DFT results

According to GGA-PBEsol, tetragonal FeAu₂Sb in I4/mmm, #139 (remark: not the ground state) has a net magnetic moment of 0.69 μB/atom.
According to GGA-PBEsol, orthorhombic CrMo₂Pd₆Zn₃ in Cmmm, #65 (remark: not the ground state) has a longitudinal speed of sound in a polycrystal of 5.311 km/s, a transverse speed of sound in a polycrystal of 2.849 km/s and an elastic Debye temperature of 392.1 K.
According to HISS, cubic Na₂LiMoF₆ in Fm3̄m, #225 (remark: without LO-TO splitting) has a highest zone-center phonon frequency of 601 cm-1.
At the GGA-PBEsol level, cubic Zr₃AlC in Pm3̄m, #221 shows a volume of 18.0 Å³/atom.